Compound  Symmetry  Case  Method  Remark  Result
amorphous-phase In2O3  -  O atom (bonded to 3 In; 3.01 Å from the defect) at an O vacancy (charge +2; the missing O was bonded to 3 In; nearest metals In at 2.5 Å, In at 2.7 Å, In at 2.8 Å, In at 2.9 Å and In at 3.6 Å)  r2SCAN  not checked against measurements; a learned potential made the glass; without the cell's charged background, about 0.2 eV higher per unit of positive charge; with the core hole its sign may differ  initial-state contribution to the O 1s binding energy shift from the average over O atoms in the defect-free film 0.32 eV; defect-induced initial-state shift in the O 1s binding energy of the same atom 0.26 eV
baddeleyite (zirconia)  -  As atom occupying a Zr lattice site, q = -1, defect density 1×10²⁰ cm⁻³, without phonon-carrier scattering  r²SCAN + T-matrix and Boltzmann transport  this method missed its lab check on dopants that give free carriers; the defect's scattering is probably a little low; the host's anharmonic force constants fit less well than usual  average phonon-defect relaxation rate 1/τ at 1.5 THz, force-constant change only 0.98 ns⁻¹; average phonon-defect relaxation rate 1/τ at 2 THz, force-constant change only 3.6 ns⁻¹; average phonon-defect relaxation rate 1/τ at 3 THz, force-constant change only 33 ns⁻¹; average phonon-defect relaxation rate 1/τ at 4 THz, force-constant change only 76 ns⁻¹; average phonon-defect relaxation rate 1/τ at 6 THz, force-constant change only 82 ns⁻¹; average phonon-defect relaxation rate 1/τ at 8 THz, force-constant change only 110 ns⁻¹
zinc-blende GaSb  F-43m  Ge on Ga's site, charge +1, no free-carrier scattering, 1e20 defects/cm³  PBEsol (partly with r²SCAN force constants) + T-matrix and Boltzmann transport  the same calculation in r2SCAN missed its lab check on dopants that give free carriers; the defect's scattering is probably a little low; the change in the bonds probably reaches beyond the atoms calculated; the host's gap nearly or wholly closes in this functional  lattice thermal conductivity κL at 300 K for a boundary mean free path of 20 nm 3.93 W m-1 K-1; lattice thermal conductivity κL at 300 K for a boundary mean free path of 100 nm 8.81 W m-1 K-1; lattice thermal conductivity κL at 300 K for a boundary mean free path of 1000 nm 18.2 W m-1 K-1
amorphous SiO2 with 4.1 OH per nm²  -  reaction [C7H17NO2Si]H* + Hf(NMe2)4 → [C7H17NO2Si]Hf(NMe2)3* + HNMe2 (Hf(NMe2)4 = tetrakis(dimethylamido)hafnium) at a full inhibitor layer of (3-aminopropyl)triethoxysilane (bound by APTES + H* → SiC7H18NO2* + C2H6O; 1.4 per nm²), less one molecule per cell,, 1.45 nm² cell  rev-vdW-DF2//r²SCAN+rVV10  not checked against measurements; one patch of a glass that a learned potential made; the slab has a lower form  apparent barrier (transition state vs. separated reactants) -0.11 eV